When Ba₈PdAgAu₂ in P2/m is calculated with r2SCAN meta-GGA, the Au-site Vzz is 5.23 ×10²¹ V/m², the quadrupole asymmetry parameter for gold is 0.70, the magnitude of CQ(Au) is 69.1 MHz and the frequency of the uppermost Au NQR line is 37.2 MHz.

When Rh₄Cu₃Ge in I4/mmm is calculated with r2SCAN + spin-orbit coupling, the magnetic anisotropy constant K is -0.058 MJ/m³ and the magneto-crystalline anisotropy energy E_MCA is -0.0094 meV per magnetic atom.

We ran r2SCAN + spin-orbit coupling on ThFe₂Si₂ in I4/mmm and found that its magnetic anisotropy constant K is 0.27 MJ/m³ and its magneto-crystalline anisotropy energy E_MCA is 0.070 meV per magnetic atom.

We ran r2SCAN meta-GGA on the 189Os Mössbauer spectrum of GdOs2CP in Cmcm and found that its Os isomer shift relative to a ¹⁸⁹Ir source is 0.11 mm/s, its quadrupole coupling eQV_zz at the Os site is -5.64 mm/s, its Os-site Vzz is -7.93 ×10²¹ V/m² and its quadrupole asymmetry parameter for osmium is 0.38.

When the point defect Mn_Nb in Wadsley–Roth Nb₉O₂₁(PO₄) in I4̄ (8g site at (0.11, 0.22, -0.01)) is calculated with r2SCAN with HSE06 band edges (remark: further charges may be stable; By its imaginary polar vibration the perfect crystal would distort at 0 K, and these numbers are for the undistorted form), the ΔEb (classical, nonradiative hole capture, q = -2) is 0.46 eV and the peak photon energy emitted if hole capture by the -2 charge state is radiative is 1.40 eV.

When the point defect Se_Al in amorphous LaAlO₃ is calculated with HSE06 hybrid DFT (remark: this method missed its lab check; a learned potential made the glass; only 3 of 6 sites gave a value), the trap level σ over sites (vertical transition +3 → +2, energies from Ev) is 0.10 eV.

We ran r2SCAN+U on PbCo(PO4)2 in C2/m and found that its Pb-site Vzz is -13.2 ×10²¹ V/m², its quadrupole asymmetry parameter for lead is 0.98, its Co-site Vzz is 9.01 ×10²¹ V/m², its quadrupole asymmetry parameter for cobalt is 0.76, its magnitude of CQ(Co) is 91.5 MHz and its frequency of the uppermost Co NQR line is 18.4 MHz.

When Cl on O's site in SrBi2O6 in P-31m (in equilibrium with the phases into which the crystal would decompose) is calculated with r2SCAN with HSE06 band edges (remark: further charges may be stable), the energy of formation for net charge +1 with the electron chemical potential at the VBM is -0.40 eV.

We ran HSE06 + spin-orbit coupling on hole carriers in BaMg₂Sn₂ in P4/nmm and found that its thermoelectric power (TEP) at 900 K with doping of 1e+18 per cubic centimetre is -2 μV K⁻¹, its thermoelectric power (TEP) at 900 K with doping of 1e+19 per cubic centimetre is -2 μV K⁻¹, its thermoelectric power (TEP) at 900 K with doping of 1e+20 per cubic centimetre is -3 μV K⁻¹ and its thermoelectric power (TEP) at 900 K with doping of 1e+21 per cubic centimetre is -21 μV K⁻¹.

When PtCuAu₆ in P4/mmm is calculated with r2SCAN meta-GGA, the Pt-site Vzz is 1.91 ×10²¹ V/m² and the quadrupole asymmetry parameter for platinum is 0.00.

We ran r2SCAN meta-GGA on YSn3 on GaAs(110) and found that its γ_int is 0.08 J m⁻².

We ran HSE06 + spin-orbit coupling on hole carriers in HgZnSe₂ in Pna2₁ and found that its max. power factor/τ (Seebeck magnitude ≥ 100 μV/K, T = 600 K) is 15 ×10¹⁰ W/(m K² s).

When tetragonal PbClF (001) deposited on rhombohedral LiCoO₂ (101̄4) is calculated with r2SCAN+rVV10 with HSE06 band edges (remark: this method missed its lab check), the electron barrier from LiCoO₂ into PbClF is -1.87 eV.

We ran r2SCAN meta-GGA on GaP3O9 in P21/c (at 600 K) and found that its a-axis lattice thermal conductivity of a single 100 nm grain is 1.5 W/mK and its κL ∥ c (within one 100 nm grain) is 1.7 W/mK.

When the point defect V_O in Sm₂CoScO₆ in P2₁/c (at (0.33, 0.03, 0.24) on a 4e lattice site) is calculated with HSE06 hybrid DFT (remark: further charges may be stable; 4f levels left out), the (2+/+) charge transition level above the VBM is 1.95 eV and the (2+/+) charge transition level below the CBM is 2.36 eV.

We ran r2SCAN meta-GGA on Sr₂IrSi in Amm2 and found that its Ir-site Vzz is -18.8 ×10²¹ V/m², its quadrupole asymmetry parameter for iridium is 0.14, its magnitude of CQ(Ir) is 372 MHz and its frequency of the uppermost Ir NQR line is 186 MHz.